DFT results

## rhombohedral B6P (#166)
PBEsol+D3(BJ) results
formation enthalpy: -0.29 eV/atom
experimental value: formation enthalpy = -129.7 kJ/mol (298 K, from white phosphorus; uncertainty up to 25 kcal/mol; assumed Debye temperature used, vapour equilibrium)

## tetragonal GeHf2 (#140)
DFT-r2SCAN results
electronic DOS in a window of about ±0.4 eV centered on the Fermi energy: 0.368 states/eV per atom

## monoclinic Ni3Pd2 (#12)
DFT-PBEsol results
atomic volume: 12.2 Å³ per atom

## orthorhombic Pd3Rb2Se4 (#70), Ni substituting for Pd (site 2 of 2), on 1 of 12 sublattice sites
B3LYP results
remark: doubtful: the cell, or its vacuum, may be too small for this result
computed largest eigenvalue gap in the neighborhood of the Fermi level: 2.204 eV
computed electronic gap between occupied and empty levels: 2.204 eV

## half-Heusler FeNbSb
DFT-r2SCAN results
formation enthalpy: -0.26 eV/atom

## tetragonal Si2W (001) surface (#139), 11.7 Å slab
DFT-PBE results
remark: doubtful: it includes the strain energy of another functional's geometry
surface energy per unit area: 2.54 J m-2

## NaCu4O4 (P-3m1)
MACE-MPA-0 (machine-learned potential) results
formation enthalpy: -0.66 eV/atom

## ZrO2 (P42/nmc), (100) surface, 9.1 Å film
rigid-ion Morse (force field) results
remark: doubtful
surface energy per unit area: 2.47 J m-2
experimental value: ZrO2 (tetragonal, P42/nmc): mean surface energy = 0.9 J/m² (powder, nanostructure, surface enthalpy, nanocrystalline, area from XRD crystallite size, oxide melt solution calorimetry)